According to DFT (r2SCAN), Zn4PtRh3 in P4/mmm, no. 123 has an electric field gradient (EFG) Vzz at platinum nuclei of -4.29 ×10²¹ V/m² and an EFG asymmetry parameter η at the Pt site of 0.00.
According to DFT (r2SCAN), Sn5Y8Sb in I-4, no. 82 has a Curie temperature of 27 K, a molecular-field ordering temperature of 30 K, a Curie–Weiss temperature of 30 K and a bandwidth of spin-wave excitations of 186 meV.
At the r2SCAN with spin–orbit coupling level, PtP2O7 in P21/c shows a Seebeck coefficient α (undoped, direction of maximum σ, T = 900 K) of -1072 μV/K and an intrinsic S at T = 900 K along the principal axis with the second-largest σ of -1100 μV/K.
At the r2SCAN+rVV10 level, C18H8Ag3N3O3 in C2/c, no. 15 shows an average H Bader charge of 0.07 e.